| compound | system | theory | remark | ¹¹⁵In NMR quadrupolar coupling parameter C_Q [MHz] |
|---|---|---|---|---|
| InGaZnO<sub>4</sub> (amorphous) | In atom (bonded to 5 O at 2.10 to 2.20 Å), quenched sample no. 2, free of defects | LAK on r2SCAN geometries | such values missed their lab check, which had only other elements; a learned potential made the glass | 185 |